Simulation summary

We ran r2SCAN on Ag₃Mg₈Ba₃ (Immm, #71) and found that its volume-normalised absorption cross-section of a small spherical particle in water over 400–700 nm is 32 μm²/μm³ and its volume-normalised absorption cross-section of a small spherical particle in water over 700–1350 nm is 4.2 μm²/μm³.

We ran r2SCAN on Pt₄MgSr₂Ge₃ (P-4m2, #115) and found that its single-crystal elastic constant C11 is 135 GPa, its single-crystal elastic constant C12 is 69.1 GPa, its single-crystal elastic constant C13 is 96.4 GPa, its single-crystal elastic constant C33 is 141 GPa, its single-crystal elastic constant C44 is 39.3 GPa and its single-crystal elastic constant C66 is 7.0 GPa.

We ran r²SCAN+rVV10 on MgHPO₃·6H₂O (R3, #146) and found that its Bader volume averaged over Mg sites is 4.7 Å³, its Bader volume averaged over H sites is 2.3 Å³, its Bader volume averaged over P sites is 3.9 Å³ and its Bader volume averaged over O sites is 17.8 Å³.

When Y3MgZn4 (R-3m) is calculated with r2SCAN, the resistivity–mean free path product along the worst axis is 23.1 ×10⁻¹⁶ Ω m².

Measurements on Sn3O4 (phase not stated) find a band gap of 2.9 eV (approximate value). We ran HSE06 on Sn₃O₄ (P4₂/mbc, #135) and found that its theoretical energy gap is 2.36 eV.

We ran r2SCAN on sulvanite-type TaCu₃Se₄ (P-43m, #215) and found that its quadrupole asymmetry parameter for selenium is 0.00.

When Ag₅Pt₇ (Pmm2, #25) is calculated with r2SCAN, the volume-normalised absorption cross-section of a small spherical particle in water over 400–700 nm is 18 μm²/μm³ and the volume-normalised absorption cross-section of a small spherical particle in water over 700–1350 nm is 3.2 μm²/μm³.

We ran r²SCAN+U on KNp3O9 (P1) and found that its main component V_zz of the EFG tensor at K is 0.28 ×10²¹ V/m², its quadrupole asymmetry parameter for potassium is 0.41, its magnitude of the K quadrupole coupling constant is 0.409 MHz and its highest pure quadrupole resonance frequency of potassium is 0.210 MHz.